## BeMoO3 (space group #4)
r2SCAN results
K0: 246 GPa

## Ni2O (space group #74)
r2SCAN+U results
K0: 136 GPa